Within r2SCAN+rVV10, Pt4NiAu (P4/mmm) (remark: doubtful: it includes the strain energy of another functional's geometry) is found to have an E_form of -0.03 eV atom⁻¹. Within DFT-r2SCAN, BaIn4Zn (#63) is found to have an E_form of -0.34 eV atom⁻¹. Within DFT-PBEsol, OPtTi3 (#140) is found to have an E_form of -1.59 eV atom⁻¹. Within DFT-PBEsol, Al4Ru6TiW (#47) is found to have an E_form of -0.60 eV atom⁻¹. U2W (#139) was studied in PBEsol+D3(BJ), where its E_form equals 0.25 eV atom⁻¹. FeMg4Nb4Ni4Ru3 (#215) was studied in revTPSS (remark: doubtful: it includes the strain energy of another functional's geometry), where its E_form equals -0.06 eV atom⁻¹. B4Co6MnNi (#38) was studied in mBEEF (remark: doubtful: it includes the strain energy of another functional's geometry), where its E_form equals -0.21 eV atom⁻¹. Within PET-OMat-S (machine-learned potential), Co2IrV2 (#127) is found to have an E_form of -0.24 eV atom⁻¹. Within WC, AsAuSr (#187) (remark: doubtful: it includes the strain energy of another functional's geometry) is found to have an E_form of -0.96 eV atom⁻¹. Mo5B2P (I4/mcm) was studied in r2SCAN+SOC, where its E_form equals -0.44 eV atom⁻¹. Bi3S4 (R-3m) was studied in rVV10, where its E_form equals -0.41 eV atom⁻¹. Within DFT-r2SCAN, VMnRuCo (F-43m) is found to have an E_form of -0.24 eV atom⁻¹. Within DFT-r2SCAN, Ti3V (#63) is found to have an E_form of 0.07 eV atom⁻¹. Within r2SCAN+SOC, C3Nb2Ta2 (#166) (remark: doubtful: it includes the strain energy of another functional's geometry) is found to have an E_form of -0.69 eV atom⁻¹. Within SevenNet-l3i5+D3(BJ) (machine-learned potential), ordered Sn0.25Ge0.75Se2 (#5) (remark: doubtful: it relaxed to a cell whose proportions differ from the given one's by over 8%) is found to have an E_form of -0.25 eV atom⁻¹. Within LAK, Zr2TaSi2 (P4/mbm) is found to have an E_form of -0.85 eV atom⁻¹.